Calculations on cyclo[CCCHCHCH] adsorbed on Si-terminated PtSi(011) (axes b < a < c) precovered with 12.7 Pt per nm² (periodic surface cell of 1.58 square nanometres) with r2SCAN+rVV10//rev-vdW-DF2 (remark: the same calculation in rev-vdW-DF2 missed its lab check on clean surfaces; the surface itself rearranges; the layer rearranges into a lower form than its reference; the layer is metastable) yield an energy of formation from CH<sub>4</sub>(g) and H<sub>2</sub>(g) of 7.04 eV and a change in adsorption energy relative to the clean surface (positive = weaker binding) of 0.39 eV.
Calculations on the band of the N-H stretch of hydrogen-bonded NH2 bonded to Si (the lower in wavenumber of 2 such; one mode per cell) at the reacting site before the step N-H* + N-Hf(NH2)3* → (N)2Hf(NH2)2* + NH3 (earlier: HfCl4 binds at N-H and loses Cl as HCl, then NH3 replaces the grafted group's Cl with NH2, releasing HCl (three times)) on (0001) face of beta-Si<sub>3</sub>N<sub>4</sub> carrying 6.0 NH<sub>2</sub> sites and 6.0 NH sites per nm² (slab model with a cell area of 1.5 nm²) with DFT (PBEsol) (remark: not checked against measurements) yield an out-of-plane IR intensity per cell of 37 km/mol.
With r2SCAN on HSE06 geometries, we obtain for an iridium-on-titanium substitution (Ir<sub>Ti</sub>) in rutile titania (Q = +3, S = 1, pseudo-D2h symmetry) (remark: the ground state is unsure) a spin population summed over all Ir atoms of 0.97 electrons, a spin population summed over all O atoms of 0.99 electrons and a spin population summed over all Ti atoms of 0.04 electrons.
Calculations on interstitial carbon (C<sub>i</sub>) in zinc-blende silicon carbide (N↑ − N↓ equivalent to 0 μB at q = +2 and 1 μB at q = +1) with HSE06 hybrid DFT (remark: such values missed their lab check) yield an E<sub>rel</sub> (q = +2, from the q = +1 geometry) of 0.55 eV, a Huang-Rhys parameter for charge state +2, from the relaxed geometry of charge state +1 of 8.7, an effective phonon frequency ħΩ for charge state +2 in the +2/+1 configuration coordinate diagram of 58 meV, an E<sub>rel</sub> (q = +1, from the q = +2 geometry) of 0.58 eV, a Huang-Rhys parameter for charge state +1, from the relaxed geometry of charge state +2 of 8.9 and an effective phonon frequency ħΩ for charge state +1 in the +2/+1 configuration coordinate diagram of 61 meV.
Calculations on a Si vacancy with added H near the interface of nitrided SiO2 on 4H-SiC(11-20) (2.2 Å into the 4H-SiC from interface 1) with HSE06 hybrid DFT (remark: one site in one model; a nearby site is lower; a lower state of another sort isn't counted; not checked against measurements) yield a H binding energy at fixed charge state q = -3 (free-atom reference, positive = bound) of 4.50 eV and a H binding energy relative to the gas-phase atom (positive when bound, electron chemical potential at the 4H-SiC CBM) of 4.50 eV.
With HSE06 hybrid DFT, we obtain for an iron-on-hafnium substitution (Fe<sub>Hf</sub>) in zircon-type hafnium orthosilicate (charge -1, spin 5/2, about D2d symmetry, nucleus: O with 1 Si at 1.61 Å, 1 Hf at 2.06 Å and 1 Fe at 2.32 Å, 2.32 Å from the atom with the most spin, mean of 4 alike) a smallest-magnitude principal value of the ¹⁷O hyperfine tensor of -3.46 MHz, a ¹⁷O A-tensor eigenvalue of intermediate magnitude of -3.83 MHz, a ¹⁷O HFC principal value A<sub>ii</sub> (greatest in magnitude) of -11.6 MHz and a core-polarization contribution to the ¹⁷O isotropic hyperfine coupling constant of 1.68 MHz.
Calculations on a pair made of a lithium-on-gallium substitution and the fluorine interstitial (Li<sub>Ga</sub>–F<sub>i</sub>) in wurtzite gallium(III) nitride (-2 charge state, S = 1/2, symmetry close to Cs) with r2SCAN on HSE06 geometries yield a spin population summed over all F atoms of 0.09 electrons, a spin population summed over all Ga atoms of -0.02 electrons, a spin population summed over all Li atoms of 0.00 electrons and a spin population summed over all N atoms of 0.93 electrons.
With rev-vdW-DF2//r2SCAN+rVV10, we obtain for the reaction Sb(CH3)3(g) → Sb(CH3)2* + CH3* (dissociative adsorption) at two atoms of one trimer (bare As and bare As) on clean GaAs (111)B substrate with the (2×2) surface structure (1.66 nm² simulation cell) (remark: r2SCAN+rVV10 missed its lab check on barriers; a lower path may exist) an activation energy with respect to the adsorbed reactant of 2.32 eV, an E<sub>TS</sub> relative to separated reactants of 1.84 eV and an overall kinetic barrier (largest cumulative energy climb between any state and a later one) of 2.32 eV.
Calculations on a C atom (bonded to H and 2 C; one of 2 alike) of intact adsorbed pyrrole on clean cubic TaN(100) in a distorted geometry (at a coverage of 0.65/nm²) with r2SCAN ΔSCF on r2SCAN+rVV10 geometries (remark: its lab check passed, but had no case like this; the thin slab distorts; the surface is metastable, as it has a lower form; the slab is probably too thin, so it may be 0.4 eV off) yield a C 1s binding energy (referenced to the Fermi level, calibrated to one measured line) of 284.66 eV.
Calculations on a pair made of a carbon-on-oxygen substitution and a carbon-on-oxygen substitution (C<sub>O</sub>–C<sub>O</sub>) in monoclinic zirconium dioxide (P2<sub>1</sub>/c, No. 14) (charge -1, spin 1/2, on the O site with 4 Zr at a mean 2.21 Å and the O site with 3 Zr at a mean 2.09 Å, about C1 symmetry, nucleus: O with 3 Zr at 2.03 to 2.16 Å, 2.99 Å from the atom with the most spin) with HSE06 hybrid DFT (remark: this charge is never the stable one) yield a smallest-magnitude principal value of the ¹⁷O hyperfine tensor of -1.11 MHz, a ¹⁷O A-tensor eigenvalue of intermediate magnitude of -1.26 MHz, a ¹⁷O HFC principal value A<sub>ii</sub> (greatest in magnitude) of -11.1 MHz and a core-polarization contribution to the ¹⁷O isotropic hyperfine coupling constant of 2.43 MHz.
With r2SCAN meta-GGA, we obtain for Cl bound to the Al vacancy in niobium trialuminide (I4/mmm, No. 139) (most stable Al vacancy site, Cl with 4 Nb and 8 Al neighbors) a Cl vibrational energy ħω (lowest of three modes, frozen host lattice) of 17 meV, an intermediate ħω of the three localized Cl modes in a rigid host lattice of 22 meV and an energy of the highest of the three local vibrational modes of Cl in a frozen host lattice of 22 meV.
Calculations on boron interstitial migration in iridium dioxide (P4<sub>2</sub>/mnm, No. 136) (least favorable direction for diffusion, contained in the (001) plane) with r2SCAN+rVV10 + harmonic transition-state theory on rescaled r2SCAN geometries and vibrations (remark: not checked against measurements; most of the impurity would be trapped at vacancies, so a measured diffusivity would be lower) yield a log₁₀ D (D in m²/s) at 100 °C of -46.5, a log₁₀ D (D in m²/s) at 400 °C of -28.4, a log₁₀ D (D in m²/s) at 800 °C of -20.0, an activation energy for diffusion from the Arrhenius slope at 400 °C of 3.00 eV and a log₁₀[D₀/(m² s⁻¹)] at 400 °C of -5.9.
Calculations on an O atom (in C8H21HfO4; bonded to C and Hf; O-C 1.40 Å, O-Hf 1.91 Å) of reacted Hf(OEt)4 (turned into C8H21HfO4 (with H from the slab, on Ru)) on Ru(0001) fully covered with fcc-site H (at a coverage of 0.63/nm²) with RPBE ΔSCF on r2SCAN+rVV10 geometries (remark: its lab check passed, but had no case like this; other products may be lower) yield an O 1s binding energy (referenced to the Fermi level, calibrated to one measured line) of 530.79 eV.
With rev-vdW-DF2//r2SCAN+rVV10, we obtain for the etch step *OH + *OH → *O + H2O(g) (H2O forming from OH and a neighbouring OH; once the site has reacted with 2 HF) on clean amorphous Al<sub>2</sub>O<sub>3</sub> surface (at a site with one O that starts bonded to H at 0.97, Al at 1.86 and Al at 1.87 Å, whose 0.97 Å bond breaks, 1.11 nm² cell) (remark: not checked against measurements; includes a rearrangement after desorption; one patch of a glass that a learned potential made) an energy required to desorb the volatile reaction product of 0.53 eV.
Calculations on an In atom (bonded to 6 O; 3.21 Å from the defect) at an O vacancy (charge +2; the missing O was bonded to 2 In and 1 Ga; nearest metals Ga at 2.1 Å, In at 2.5 Å, In at 2.7 Å, In at 3.1 Å and In at 3.2 Å) in indium gallium oxide (amorphous, 3 In per 1 Ga) with HSE06 on r2SCAN geometries (remark: such values missed their lab check, which had only other elements; a learned potential made the glass) yield an indium-115 quadrupolar coupling C_Q of -208 MHz.
With DD-PBE0 on HSE06 geometries, we obtain for a pair made of a nitrogen-on-oxygen substitution and a nitrogen-on-oxygen substitution (N<sub>O</sub>–N<sub>O</sub>) in B1 magnesia (charge +3, spin 1/2, about C2v symmetry, nucleus: O with 6 Mg at 2.07 to 2.15 Å, 2.87 Å from the atom with the most spin, mean of 4 alike) an isotropic hyperfine interaction with the oxygen-17 nucleus of -2.98 MHz, a uniaxial hyperfine constant b of the oxygen-17 nucleus (A∥ = a + 2b) of -1.31 MHz, a ¹⁷O nuclear quadrupole coupling e²Qq/h of 0.46 MHz and an atomic spin population (Voronoi partitioning) of 0.006 electrons.
Calculations on a single adatom of Co on Cu(111) with one quarter of its top-layer sites taken by Cr with transition-state theory on r2SCAN+rVV10 with PBEsol's prefactor (remark: not checked against measurements; functionals disagree on its spin; the added element's arrangement is assumed) yield a per-path rate constant for hopping in the lowest-barrier direction at 25 °C of 110000 s⁻¹, a per-path rate constant for hopping in the lowest-barrier direction at 100 °C of 2.9e+06 s⁻¹, a per-path rate constant for hopping in the lowest-barrier direction at 250 °C of 1.2e+08 s⁻¹ and a per-path rate constant for hopping in the lowest-barrier direction at 400 °C of 9.4e+08 s⁻¹.
With HSE06 hybrid DFT, we obtain for N_O + H near the interface of amorphous HfO<sub>2</sub> on amorphous In<sub>3</sub>GaZn<sub>2</sub>O<sub>8</sub> (within non-crystalline In<sub>3</sub>GaZn<sub>2</sub>O<sub>8</sub>, 2.6 Å from interface no. 1) (remark: one site in one model; includes a wider rearrangement of the stack; its depth differs with its charge; the passivant doesn't stay bonded at the defect; a nearby site is lower; a lower state of another sort isn't counted; not checked against measurements) an energy change on passivation, atoms exchanged with H<sub>2</sub> molecules, Fermi level at midgap of amorphous In<sub>3</sub>GaZn<sub>2</sub>O<sub>8</sub> (negative if exothermic) of -0.78 eV.
With HSE06 hybrid DFT, we obtain for an O vacancy close to the o-Hf<sub>0.5</sub>Zr<sub>0.5</sub>O<sub>2</sub>(100)/a-SiO<sub>2</sub> heterointerface (3.0 Å into the orthorhombic Hf0.5Zr0.5O2 from interface 1, total charge +2, reaction: H in the O vacancy + H on a nearby anion → the vacancy + H2) (remark: one path at one site in one model; the reactants have a lower arrangement; not checked against measurements) an E<sub>a</sub> (forward) of 0.59 eV and an energy of reaction (final minus initial state) of 0.24 eV.
With HSE06-D3(BJ)//r2SCAN+rVV10, we obtain for the etch step (*O)SiCl3 + HCl(g) → *OH + SiCl4(g) (HCl breaking the last Si-O back bond; once the site has reacted with 1 HCl) on low-quartz SiO<sub>2</sub> (0001) surface covered with geminal silanols at 9.7 OH groups per nm² (lateral cell size: 1.44 nm²) (remark: not checked against measurements) a ΔE<sub>ads</sub> prior to reaction (< 0 when bound) of -0.35 eV, a reaction energy from separated reactants to separated products of 0.06 eV, an adsorbed product complex energy with respect to the isolated reactants of -0.51 eV and an energy required to desorb the volatile reaction product of 0.57 eV.
Calculations on Si on Hf's site next to a vacancy of O in monoclinic HfO2 (P21/c) (on the O site with 3 Hf neighbours at a mean 2.08 Å, net spin 0 μB at charge +2 and 1 μB at charge +1) with DD-r2SCAN (remark: one charge is never the lowest (negative U)) yield a (+2/+1) charge transition level above the VBM of 4.70 eV and a (+2/+1) charge transition level below the CBM of 1.88 eV.
With r2SCAN + harmonic transition-state theory, we obtain for carbon interstitial migration in zirconium diboride (P6/mmm, No. 191) (C displacing B from its site, fast in-plane direction in (001), CH<sub>4</sub> and H<sub>2</sub> each at 1 bar, dilute, no compound formed) (remark: not checked against measurements) a log10 permeability in atoms/(m·s) at 100 °C of -63.4, a log10 permeability in atoms/(m·s) at 400 °C of -22.7 and a log10 permeability in atoms/(m·s) at 800 °C of -3.5.
With r2SCAN meta-GGA, we obtain for an O atom (bonded to 2 Ga and 1 Zn; 3.32 Å from the defect) at an O vacancy (charge +2; the missing O was bonded to 3 Ga; nearest metals Ga at 1.8 Å, Ga at 2.4 Å, Ga at 2.6 Å, Ga at 2.9 Å and Ga at 3.3 Å) in gallium zinc oxide (amorphous, 5 Ga per 1 Zn) (remark: not checked against measurements; a learned potential made the glass; includes a lasting rearrangement of the glass; without the cell's charged background, about 0.2 eV higher per unit of positive charge; with the core hole its sign may differ) an O 1s XPS binding energy shift (initial-state approximation) referenced to the mean of all O sites in the defect-free film of -0.27 eV and an O 1s binding energy shift in the initial-state approximation, relative to the same atom without the defect of -0.08 eV.
With HSE06 ΔSCF on r2SCAN geometries, we obtain for a nitrogen-on-sulfur substitution (N<sub>S</sub>) in zinc-blende ZnS (charge -1, atom: S with 4 Zn at 2.32 to 2.42 Å, 3.7 Å from the defect) (remark: such values missed their lab check, which had only other elements) an E<sub>B</sub>(S 2p) − E<sub>B</sub>(S 2p, perfect crystal) of -0.48 eV.